DFT results

- Bi2O2Se (space group I4/mmm): PBE C33 113.8 GPa, C44 9.44 GPa
- Sn3GeSi2N8 (space group Pm), biaxial ε_∥ = -3.6%, (001) plane: PET-MAD-S 1.6 (machine-learned potential) cell volume per atom 13 A^3/atom